Crystal	Theory	Remark	Result
K₃OI(110) [Pm3̄m]/barium stannate (110) [Pm3̄m] heterojunction	r2SCAN+rVV10 with HSE06 band edges	-	band offset VBM(K₃OI) − VBM(BaSnO₃) 2.53 eV; band offset CBM(K₃OI) − CBM(BaSnO₃) 2.30 eV
rhodium(III) sulfide (100) [Pbcn] covered by MgPd(100) [Pm3̄m]	r2SCAN+rVV10	-	smallest cross-interface atomic separation 2.45 Å; potential step due to the interface dipole -1.48 eV
germanium telluride (112̄0) [R3m] covered by iron rhodium (110) [Pm3̄m]	r2SCAN+rVV10	this method failed a lab check: work of separation	W_sep 2.01 J m⁻²
silicon–Ge₀.₈₁₂₅Si₀.₁₈₇₅ heterointerface on Ge(001)	HSE06 with spin–orbit coupling	-	band offset CBM(Si₀.₁₈₇₅Ge₀.₈₁₂₅) − CBM(Si) 0.761 eV; band offset VBM(Si) − VBM(Si₀.₁₈₇₅Ge₀.₈₁₂₅) -0.406 eV; theoretical bandgap of Si 0.469 eV; theoretical bandgap of Ge0.8125Si0.1875 0.824 eV
titanium monoselenide (101̄0) [P6₃/mmc] covered by niobium diselenide (0001) [P6₃/mmc]	r2SCAN+rVV10	-	W_sep 0.395 J m⁻²; smallest cross-interface atomic separation 2.87 Å; work function difference (NbSe₂ minus TiSe) 1.77 eV
Cu₂SiS₃(010) [Cc] covered by titanium diselenide (0001) [P3̄m1]	r2SCAN+rVV10	this method failed a lab check: work of separation	W_sep 0.233 J m⁻²
silicon carbide (110) [F4̄3m] covered by rhodium(110) [Fm3̄m]	r2SCAN+rVV10	-	smallest cross-interface atomic separation 2.06 Å; potential step due to the interface dipole -0.859 eV
sodium lutetium sulfide (0001) [R3̄m] covered by actinium(111) [Fm3̄m], coincidence cell 2	r2SCAN+rVV10	-	smallest cross-interface atomic separation 3.27 Å; potential step due to the interface dipole 2.64 eV